Calculated properties

Compound; Space group; Case; Functional; Remark; Result
low-density non-crystalline InGaZnO4 (mass density 5.53 g/cm³); -; "Ga atom (bonded to 4 O; 3.74 Å from the defect) at an O vacancy (charge +2; the missing O was bonded to 1 Ga and 2 Zn; nearest metals Zn at 2.2 Å, Ga at 2.3 Å, Zn at 2.5 Å, Zn at 3.1 Å and Ga at 3.7 Å)"; r2SCAN; "such values missed their lab check; a learned potential made the glass"; "C_Q(⁷¹Ga) 10.4 MHz; asymmetry parameter η of the electric field gradient tensor 0.39"
cubic Sc2O3; -; Al in an interstitial position; r2SCAN with HSE06 band edges; "a lower state may be missing; an unsure finite-size correction; the host's gap may be too narrow; the carriers probably lie mostly on the host's atoms"; "(+1/+3) transition level above the valence band 4.47 eV; (+1/+3) transition level below the conduction band 1.22 eV"
dissociative electron attachment to gas-phase SeH(SH) yielding H⁻ and Se(SH); -; -; r2SCAN-D4//ωB97X-D3(BJ); not checked against measurements; reaction threshold energy from thermochemistry at 0 K 2.05 eV
monoclinic ZrO2; P21/c, monoclinic; Te atom occupying an O lattice site, on O bonded to 4 Zr at 2.21 Å on average, magnetization 0 μB per cell at charge +4 and 1 μB per cell at charge +3; HSE06; "it has rearranged away from the named sites; one charge is never the lowest (negative U); an unsure charge correction"; "(+3/+4) transition level above the valence band 3.07 eV; (+3/+4) transition level below the conduction band 2.22 eV"
wurtzite CoO(0001) with 5.7 bridging OH per nm² (a model of native cobalt oxide); -; "reaction [C6H6N]* + Hf(NMe2)4 → NMe2* + [C6H6N]Hf(NMe2)3 (Hf(NMe2)4 = tetrakis(dimethylamido)hafnium) at a full inhibitor layer of aniline (bound by aniline + OH* → C6H6N* + H2O; 3.6 per nm²), less one molecule per cell,, A = 1.40 nm² per cell"; HSE06-D3(BJ)//r2SCAN+rVV10; not checked against measurements; ΔE_rxn (separated reactants → separated products) 0.23 eV
SiO2/4H-SiC(1-100) interface with one nearby Si atom replaced by C; -; site coordinated to 4 C in the 4H-SiC layer, at a distance of 2.8 Å from interface 1; TASK; "one site in one model; one charge is only metastable; not converged with the cell's size; the same calculation in HSE06 missed its lab check"; "(0/-2) charge transition level above the VBM of 4H-SiC 3.13 eV; (-1/-2) charge transition level above the VBM of 4H-SiC 3.09 eV"
gas-phase reaction La(OEt)3 + H2O → La(OH)(OEt)2 + EtOH; -; -; ωB97M(2)//PBE0-D3(BJ); "not checked against measurements; the saddle lies below the separated products; the reactants first form a complex; the barrier from the reactants' complex may be much higher"; ΔH^‡ at 298 K for one step, referenced to isolated reactants -64.0 kJ/mol
gas-phase ion-pair formation e⁻ + CF3CH=CF2 → CF2=CH⁻ + CF3⁺ + e⁻; -; parent molecule: 1,1,3,3,3-pentafluoropropene; r2SCAN-D4//ωB97X-D3(BJ); not checked against measurements; reaction threshold energy from thermochemistry at 0 K 11.84 eV
2×1-reconstructed Si0.5Ge0.5(100) surface, one H per dimer atom, after 1.6 H per square nanometre are replaced by Br; -; reaction H(surface) + HBr(g) → Br(surface) + H2(g), surface area of 1.23 nm² per cell; RPBE//r2SCAN+rVV10; "r2SCAN+rVV10 missed its lab check on metals; one random arrangement of the alloy"; "mean ΔE_rxn from zero up to this coverage -0.70 eV; avg. reaction energy, initial coverage 0.8 nm⁻², final coverage as stated -0.71 eV"
gaseous TaCl(NH2)⁻; -; triplet, anion of: amidochlorotantalum; ωB97M-V//ωB97X-D3(BJ); "the singlet is spin-contaminated, so the true gap is probably about twice this; a ground state's spin is unsure"; relative electronic energy of the singlet (triplet = 0) 0.32 eV
simple cubic Sb; -; geometry optimized at the r²SCAN level; r2SCAN + spin-orbit coupling; "without dispersion, so weakly bound layers or chains may lie too far apart; the lattice has imaginary phonons at 295 K in one or more functionals"; "specific Sharvin conductance, (001) plane 0.850 ×10¹⁵ S/m²; specific Sharvin conductance, (110) plane 1.01 ×10¹⁵ S/m²; specific Sharvin conductance, (111) plane 1.12 ×10¹⁵ S/m²"
two-atom system of uncharged He and Co in free space; -; unrestricted formalism, lowest electronic state obtained; scalar-relativistic r2SCAN; -; "number of unpaired electrons (n_α − n_β) at r = 0.6 Å 1; number of unpaired electrons (n_α − n_β) at r = 0.7 Å 1; number of unpaired electrons (n_α − n_β) at r = 0.8 Å 1; number of unpaired electrons (n_α − n_β) at r = 0.9 Å 1; number of unpaired electrons (n_α − n_β) at r = 1 Å 1; number of unpaired electrons (n_α − n_β) at r = 1.4 Å 3"
I atom transfer from adsorbed SiClI2 to the Si-terminated CoSi2(111) surface, leaving SiClI*; -; -; harmonic transition-state theory on optB88-vdW//rev-vdW-DF2; the same calculation in rev-vdW-DF2 missed its lab check on barriers; "lg(k_fwd/s⁻¹) at 200 °C 11.8; lg(k_fwd/s⁻¹) at 300 °C 11.9; lg(k_fwd/s⁻¹) at 400 °C 11.9; log10 of the backward rate constant in site⁻¹ s⁻¹ at 300 °C and unit coverages 8.6"
bcc Mo Σ3[1-10](774)/(558) ATGB; -; -; PBEsol; not checked against measurements; interfacial work of separation 4.82 J/m^2
a-Si3N4 surface bearing 4.3 NH2 groups and 4.3 NH groups per nm²; -; "reaction [C7H5O2]* + MoCl5 → Cl* + [C7H5O2]MoCl4 at a full inhibitor layer of benzoic acid (bound by PhCOOH + NH2* → C7H5O2* + NH3; 4.3 per nm²), less one molecule per cell,, 1.16 nm² slab cell, gas phase at 10 Pa"; transition-state theory on HSE06-D3(BJ)//r2SCAN+rVV10; "not checked against measurements; its edge-sharing tetrahedra may be unusually reactive; its electronic state is in doubt; one patch of a glass that a learned potential made; the slab has a lower form; with estimated vibrations"; log10 of the rate constant from the adsorbed state in s⁻¹ at 400 °C -5.3
gas-phase electron-impact dissociative ionization GeH2I2 + e⁻ → H⁺ + GeHI2 + 2e⁻; -; -; ωB97M-V//ωB97X-D3(BJ); not checked against measurements; reaction threshold energy from thermochemistry at 0 K 16.66 eV
a shorted capacitor of wurtzite AlN (0001) between MoSi2(110) electrodes; -; 8 cation planes thick, tetragonal MoSi2 strained to fit the film, abrupt single-domain model, polarized from bottom to top, with one N moved from the film's outermost layer into the electrode at the bottom interface, one per 75 Å², neutral cell, planes counted from the interface that the polarization points away from; r2SCAN+rVV10; "not checked against measurements; an electrode reconstructed"; "layer-resolved density of states at E_F for cation layer 7 0.0066 per eV per cation; layer-resolved density of states at E_F for cation layer 8 0.021 per eV per cation"
Si2Cl6 on Co/Si-terminated CoSi(100); -; -; optB88-vdW//rev-vdW-DF2; "the same calculation in rev-vdW-DF2 missed its lab check; some starts fell apart, so it may be short-lived"; "adsorption energy E_ads (negative = bound) -1.77 eV; ΔE_f (vs. HCl(g), SiH4(g), H2(g)) -6.69 eV"
Pca2_1 Hf0.5Zr0.5O2 (011) slab in vacuum (8 cation layers); -; polarization along the c axis, alternating Hf/Zr layers, coverage of 5 H2O per 37 Å² on each surface; r2SCAN on r2SCAN+rVV10 geometries; "the same calculation in r2SCAN+rVV10 missed its lab check; includes the effect of the field from its faces' net charge; rough, as the bare film leaves this phase"; ΔE per adsorbed H2O with respect to the clean film (negative when adsorption is favored) -0.939 eV
uncovered TiN(100) vs. amorphous Si3N4 functionalized with NH2 at 4.3/nm² and NH at 4.3/nm²; -; "initial uptake of tricarbonyl(trimethylenemethane)ruthenium after the inhibitor acetylacetone (enol) (100 Pa; a full layer wherever it stays), partial pressure of the precursor: 10 Pa"; transition-state theory on r2SCAN+rVV10 (no better than guessing on published processes); "this method missed its lab check on sticking probabilities; first steps on ideal surfaces, not a film's selectivity; one patch of a glass that a learned potential made; the limits are for a further step that takes 1 s or no time; the slab has a lower form; this approach missed its lab check on selectivity; uptake on TiN(100) may be too low"; "lower-bound log₁₀ uptake-rate ratio, TiN(100)/Si3N4, at 150 °C -29.4; lower-bound log₁₀ uptake-rate ratio, TiN(100)/Si3N4, at 250 °C -24.2; lower-bound log₁₀ uptake-rate ratio, TiN(100)/Si3N4, at 350 °C -20.6; upper bound on log10(r_TiN(100)/r_Si3N4) at 150 °C -25.4; upper bound on log10(r_TiN(100)/r_Si3N4) at 250 °C -19.1; upper bound on log10(r_TiN(100)/r_Si3N4) at 350 °C -16.4"
In-Ga-Zn oxide (amorphous, 2:2:1 metal atomic ratio); -; 28 Ga atoms, non-defective cell, melt-quench realization 4; LAK on r2SCAN geometries; "such values missed their lab check; a learned potential made the glass"; "mean absolute ⁷¹Ga quadrupolar coupling constant C_Q over all sites 16.4 MHz; average absolute ⁷¹Ga NQCC (C_Q) across the 21 sites bonded to 4 O atoms 17.0 MHz; average absolute ⁷¹Ga NQCC (C_Q) across the 7 sites bonded to 5 O atoms 14.9 MHz"
Hf0.5Zr0.5O2:La (Pca2₁, 6.25% cation-site substitution, 1.56% of O sites vacant for charge balance); -; (111) thin film under -3% biaxial strain, one quasirandom Hf15Zr15La2O63 supercell; r2SCAN+rVV10; -; "CN_eff(La) 7.0; mean bond length around La 2.392 Å; CN_eff(Hf) 6.6; mean bond length around Hf 2.111 Å; CN_eff(Zr) 6.5; mean bond length around Zr 2.118 Å"
F loss from WFCl4⁺ to give WCl4⁺ in the gas phase; -; -; ωB97M-V//ωB97X-D3(BJ); not checked against measurements; dissociation energy D_0 3.65 eV
SiF on the (211) surface of rhodium; -; -; r2SCAN+rVV10//rev-vdW-DF2; "the same calculation in rev-vdW-DF2 missed its lab check; the slab's lower magnetic state isn't used"; ΔE_f (vs. HF(g), SiH4(g), H2(g)) -4.23 eV
PhSH adsorbed on bare α-MoO3(010); -; coverage 0.77 × 10¹⁴ cm⁻², molecular state; r2SCAN+rVV10; "not checked against measurements; the gap nearly closes, so it's sensitive to the cell and method"; adsorption energy (negative if bound) -0.51 eV
Cl at the Σ7 (321)[-111] symmetric tilt grain boundary in fcc Ir; -; substituting for Ir, 3.62 solute atoms per nm²; r2SCAN + Landauer transport; "this method missed its lab check on pure metals' clean boundaries; the solute changed the boundary's structure; may not be converged"; "segregation-induced change in GB specific resistance -0.002 fΩ m²; areal resistance 0.753 fΩ m²; mean electron reflectance 60.2 %; area-normalised Landauer conductance, G/A 0.7986 ×10¹⁵ S/m²"
TaN; P-6m2, hexagonal; structure type WC, compressive load ∥ [2-1-10], other σ_ij = 0; r2SCAN; -; elastic modulus E in the small-strain limit 595 GPa
baddeleyite-type HfO2; -; Fe in an interstitial position, charge +1, spin 3/2, about Ci symmetry, nucleus: O with 4 Hf at 2.16 to 2.26 Å, 3.11 Å from the atom with the most spin, mean of 2 alike; PBEsol on HSE06 geometries; -; "isotropic ¹⁷O HFCC 1.17 MHz; A_dip(¹⁷O) (A∥ = A_iso + 2A_dip) -0.17 MHz; Voronoi spin population of the atom -0.009 electrons"
organosilicate glass (SiCOH) with two methyl groups to three Si (modelled as Si27C18O45H54); -; reaction Si-CH3 + HBr → Si-Br + CH4 of one molecule with one Si-CH3 bond, at one 1.83 Å bond picked for a low transition state, with the attacked Si bonded to 3 O and 1 C, and the leaving C to 3 H and 1 Si at angles of 110°, 110° and 113° to the bond, with the molecule beside it, before it reacts; r2SCAN+rVV10; the glass is a bond-switching model; "QTAIM charge of the attacked Si center 3.15 e; Bader charge q(C) of the leaving atom -0.78 e; Bader charge q of the Br from the incoming molecule -0.23 e; AIM charge on the hydrogen atom being transferred 0.22 e"
α-Al2O3; R-3c; C on Al's site next to C on Al's site, charge -4, C1 symmetry, local vibrational mode: the 4th highest of 5, shared by the defect's C and C; r2SCAN; its lab check passed, but had no case like this; change in harmonic wavenumber when both of the defect's carbon-12 atoms are replaced by carbon-13 -24.5 cm-1
Ag; Fm-3m, cubic; (111) cleavage; r2SCAN; "this method missed its lab check; leaves out plastic flow and lattice trapping"; "Griffith fracture toughness K_Ic (min. over crack front orientations) 0.403 MPa m^0.5; ideally brittle (Griffith) mode I toughness, maximised over crack front orientation 0.416 MPa m^0.5"
Si2N2O; Cmc21, orthorhombic; C atom occupying a N lattice site neighboring an O-site vacancy, charge +1, atom: C with 3 Si at 1.67 to 1.77 Å, part of the defect; r2SCAN; -; ground-state Bader charge of C -2.67 e